DFT results

Within TASK, an O vacancy with added 2 H near the interface of SiO2 on the polar faces of 4H-SiC (model 3) (0.8 Å into the amorphous SiO2 from interface 1, the Si face, (0001), of 4H-SiC against SiO2) (remark: one site in one model; the same calculation in HSE06 missed its lab check) is found to have a (+2/0) charge transition level above the VBM of 4H-SiC of 0.42 eV.